Q: What does RPBE on r2SCAN+rVV10 geometries give for a w-Al0.67Sc0.33N(0001) capacitor (Mo(110) electrodes, shorted, V = 0) (8 cation planes thick, ordered alloy with zigzag chains of the rarer cation, bcc Mo strained to fit the film, abrupt single-domain model, with 1 N removed and 1 O added for each outermost cation at its top interface, polarized toward the top interface) (remark: not checked against measurements)?
A: The out-of-plane electric field in the film (negative when opposite to the polarization) is 0.2 MV/cm.

Q: What does LDA on r2SCAN+rVV10 geometries give for a short-circuit capacitor model of (001) HfO2 in the monoclinic P21/c structure, contacted on both sides by IrO2(100) with O termination (8 cation planes thick, clamped to the polar phase's lattice, twofold axis a along the polar phase's long axis, rutile IrO2 strained to fit the film, abrupt single-domain model) (remark: not checked against measurements; the electrode is strained by up to 5.1%; an electrode reconstructed)?
A: The magnitude of the out-of-plane electric field in the film is 1.5 MV/cm.

Q: What does RPBE on r2SCAN+rVV10 geometries give for a ferroelectric Pca2_1 Hf0.5Zr0.5O2(001) film sandwiched between Mo(110) electrodes under short-circuit conditions (8 cation planes thick, ordered alloy, bcc Mo strained to fit the film, abrupt single-domain model, polarization counted from cubic fluorite, with W in place of all the outermost cations and 1 O added for each outermost cation at its top interface, polarized toward the top interface) (remark: not checked against measurements)?
A: The out-of-plane electric field in the film (negative when opposite to the polarization) is -0.1 MV/cm.

Q: What does r2SCAN+rVV10 give for the short-circuited TiN(111)/wz-AlN(0001)/TiN(111) heterostructure with each electrode terminated by its Ti plane (8 cation planes thick, rock-salt TiN strained to fit the film, abrupt single-domain model, with 2/3 N added for each outermost cation at its top interface, polarized away from the top interface) (remark: not checked against measurements; an electrode reconstructed)?
A: The out-of-plane electric field in the film (negative when opposite to the polarization) is -3.5 MV/cm.

Task: estimate the LDA on r2SCAN+rVV10 geometries result for a w-AlN(0001) capacitor (Pt(111) electrodes, shorted, V = 0) (8 cation planes thick, fcc Pt strained to fit the film, single domain, with 1/3 F added for each outermost cation at its top interface, polarized away from the top interface) (remark: not checked against measurements; an interface reacted).
Answer: out-of-plane electric field in the film (negative when opposite to the polarization) 2.4 MV/cm

Task: estimate the RPBE on r2SCAN+rVV10 geometries result for a ferroelectric Pca2_1 HfO2(001) film sandwiched between W(110) electrodes under short-circuit conditions (10-cation-plane slab, tungsten in the bcc structure strained in plane to fit the ferroelectric, abrupt interfaces, no domain walls, polarization taken relative to the cubic CaF2-type phase) (remark: not checked against measurements).
Answer: out-of-plane electric field in the film (negative when opposite to the polarization) 2.0 MV/cm

Q: What does PBEsol on r2SCAN+rVV10 geometries give for a shorted capacitor of polar (Pca21) Hf0.5Zr0.5O2 (111) between Ru(0001) electrodes (6 cation planes thick, ordered alloy, hcp Ru strained to fit the film, abrupt single-domain model, polarization counted from cubic fluorite, with Sn in place of all the outermost cations at its top interface, polarized away from the top interface) (remark: not checked against measurements; the film became distorted at an interface)?
A: The out-of-plane electric field in the film (negative when opposite to the polarization) is -2.4 MV/cm.

Task: estimate the LDA on r2SCAN+rVV10 geometries result for a ferroelectric Pca2_1 ZrO2(001) film sandwiched between Mo(110) electrodes under short-circuit conditions (8 cation planes thick, bcc Mo strained to fit the film, abrupt single-domain model, polarization counted from cubic fluorite, with 1/2 O added and 1/2 H added for each outermost cation at its top interface, polarized toward the top interface) (remark: not checked against measurements).
Answer: out-of-plane electric field in the film (negative when opposite to the polarization) -0.4 MV/cm

Q: What does self-consistent HSE06 on r2SCAN+rVV10 geometries give for a ferroelectric Pca2_1 HfO2(001) film sandwiched between Pd(111) electrodes under short-circuit conditions (MFM stack with abrupt interfaces, single-domain FE of 8 cation layers, FCC palladium strained to the FE lattice, P counted from nonpolar cubic fluorite) (remark: not checked against measurements; the electrode is strained by up to 5.3%; an electrode reconstructed; a hybrid is unreliable in the metal)?
A: The out-of-plane electric field in the film (negative when opposite to the polarization) is 4.4 MV/cm.

Q: What does r2SCAN+rVV10 give for a ferroelectric Pca2_1 ZrO2(001) film sandwiched between W(110) electrodes under short-circuit conditions (8 cation planes thick, bcc W strained to fit the film, abrupt single-domain model, polarization counted from cubic fluorite, with 1/2 O added for each outermost cation at its top interface, polarized toward the top interface) (remark: not checked against measurements)?
A: The out-of-plane electric field in the film (negative when opposite to the polarization) is -1.5 MV/cm.

Q: What does r2SCAN+rVV10 give for ferroelectric t-PbTiO3(001) (P4mm) between (001)-oriented iridium plates with no voltage across them (16 cation-plane slab terminated by TiO2 at the bottom and PbO at the top, Ir electrodes (fcc) strained in-plane to the film, abrupt interfaces, single domain, P up (away from the bottom interface)) (remark: not checked against measurements)?
A: The out-of-plane electric field in the film (negative when opposite to the polarization) is 0.8 MV/cm.

Q: What does LDA on r2SCAN+rVV10 geometries give for ferroelectric t-BaTiO3(001) (P4mm) between (001)-oriented chromium plates with no voltage across them (16 cation planes thick, ending in TiO2 below and BaO above, bcc Cr strained to fit the film, abrupt single-domain model, polarized away from the top interface) (remark: not checked against measurements; carriers spilled into the film in r2SCAN+rVV10, so barriers and fields reflect a pinned band edge, not the interface)?
A: The out-of-plane electric field in the film (negative when opposite to the polarization) is 1.5 MV/cm.

Q: What does PBEsol on r2SCAN+rVV10 geometries give for a ferroelectric o-phase (Pca21) Hf0.5Zr0.5O2 (001) layer between two grounded N-terminated TiN (111) contacts (NaCl-type TiN strained onto a cation-ordered film of 8 cation planes, sharp-interface monodomain model, polarization relative to the cubic CaF₂-type structure) (remark: not checked against measurements; an electrode reconstructed)?
A: The out-of-plane electric field in the film (negative when opposite to the polarization) is 8.3 MV/cm.

Task: estimate the LDA on r2SCAN+rVV10 geometries result for (001)-oriented tetragonal P4mm BaTiO3 sandwiched between SrO-terminated SrRuO3(001) (bottom) and Ag(001) (top), with the electrodes shorted (TiO2-ended film 17 cation planes thick, cubic perovskite SrRuO3 and fcc Ag in-plane matched to the film, abrupt single-domain, down-polarized state reached by spontaneous switching from up) (remark: not checked against measurements; sensitive to spin; carriers spilled into the film in r2SCAN+rVV10, so barriers and fields reflect a pinned band edge, not the interface).
Answer: out-of-plane electric field in the film (negative when opposite to the polarization) 0.2 MV/cm

Q: What does r2SCAN+rVV10 give for a ferroelectric o-phase (Pca21) Hf0.5Zr0.5O2 (001) layer between two grounded O-terminated RuO2 (100) contacts (8 cation planes thick, ordered alloy, rutile RuO2 strained to fit the film, abrupt single-domain model, polarization counted from cubic fluorite, with 1/2 O added for each outermost cation at its top interface, polarized toward the top interface) (remark: not checked against measurements)?
A: The out-of-plane electric field in the film (negative when opposite to the polarization) is 2.6 MV/cm.

Q: What does RPBE on r2SCAN+rVV10 geometries give for a shorted capacitor of polar (Pca21) Hf0.5Zr0.5O2 (001) between W(110) electrodes (8 cation planes thick, ordered alloy, at -1% biaxial strain, bcc W strained to fit the film, abrupt single-domain model, polarization counted from cubic fluorite) (remark: not checked against measurements)?
A: The out-of-plane electric field in the film (negative when opposite to the polarization) is 2.1 MV/cm.